Computed values

r2SCAN gives the 180-degree domain wall lying in the (100) plane of tetragonal PbTiO3 (with a and b clamped to SrTiO3) (remark: the same calculation in r2SCAN+rVV10 missed its lab check) a domain wall width 2ξ from a tanh fit of 2.4 Å. r2SCAN gives the (10-10) 180° domain wall in R3c LiTaO3 (X wall, +3% biaxial strain perpendicular to the polar axis) a domain wall width 2ξ from a tanh fit of 2.7 Å. r²SCAN+rVV10 gives the 180° domain wall on (10-10) in R3c LiNbO3 (the X wall, at +2% biaxial strain across the polar axis) a domain wall width 2ξ from a tanh fit of 2.2 Å.